Simulation summary

## Nb6FePd [Pm-3, cubic]
OFR2 results
volume: 16 Å³ per atom